{"formula": "GaAlPSb", "sg": "P3m1", "case": "neutral Al vacancy (next to 1 P and 3 Sb), 48-atom cell", "xc": "DFT-r2SCAN", "mean outward shift of the defect site's first shell of neighbours [Å]": -0.281, "largest shift of a host atom [Å]": 0.330}
{"formula": "Sc3RuGa3Ge2", "sg": "P31m, no. 157", "case": "neutral interstitial Sc (Sc_i), 54-atom supercell, elemental reference states", "xc": "rev-vdW-DF2", "remark": "doubtful: it includes the strain energy of another functional's geometry", "defect formation energy [eV]": 2.49}